Formula & Symmetry & Method & Remark & net spin moment [μ_B/atom] \\
\hline
cubic Cs2H6NaY & Fm-3m & PBE0 & - & 0.00 \\
monoclinic Mn3Ni3O16V4 & C2 & r2SCAN+U & the magnetic order is undecided & 0.42 \\
trigonal Ge2O6Ti & P312 & HSE06 & - & 0.00 \\
rhombohedral AuScSe2 & R-3m & r2SCAN+rVV10 & - & 0.00 \\
monoclinic AlGaMgSe2Te2 & C2 & r2SCAN+rVV10 & - & 0.00 \\
orthorhombic Co5MnPt4 & Cmcm & r2SCAN & - & 1.50 \\
rhombohedral Na2O6SiTe & R3 & r2SCAN+rVV10 & - & 0.00 \\
monoclinic La4Mn3O12 & P21/c & r2SCAN & - & 0.00 \\
monoclinic N5Sc3Ti3 & Cm & r2SCAN & - & 0.00 \\
monoclinic Au2Ni9O13 & Cm & r2SCAN & the magnetic order is undecided & 0.04 \\
Ra2InSb2F & P42/mcm & r2SCAN & - & 0.00 \\
cubic Cr2NaO4 & Fd-3m & r2SCAN & - & 0.71 \\
orthorhombic Al3FO4 & Cmcm & PBE0 & - & 0.00 \\
cubic Ba2BiO6Sc & Fm-3m & r2SCAN & - & 0.00 \\
cubic Al2NiRh & Fm-3m & r2SCAN & - & 0.00 \\
orthorhombic Mo2NiPt3 & Pmmn & r2SCAN & - & 0.00 \\
ZrCo2Be2 & C2/m & r2SCAN & - & 0.00 \\
WO3 & Pmn21 & r2SCAN & - & 0.00 \\
tetragonal Be8Ge15N32OsZn8 & P-4 & B3LYP & - & 0.00 \\
rhombohedral ordered WTe0.5Se1.5 & R3m & r2SCAN+rVV10 & - & 0.00 \\
two-layer pseudowollastonite (CaSiO3) & C2/c & r2SCAN+rVV10 & - & 0.00 \\
trigonal Ba3H2O6Si2 & P3 & r2SCAN+rVV10 & - & 0.00 \\
Y11AgGa20O48 & C2 & r2SCANh & - & 0.00 \\
trigonal CdO6PbTe & P312 & r2SCAN+rVV10 & - & 0.00 \\